First-principles data

We ran r2SCAN+rVV10 on the (10-10) surface of YCu3Ga2 (space group P63/mmc) (10.6 Å film) and found that its density of states within about 0.2 eV of the Fermi level is 0.422 states/eV per atom.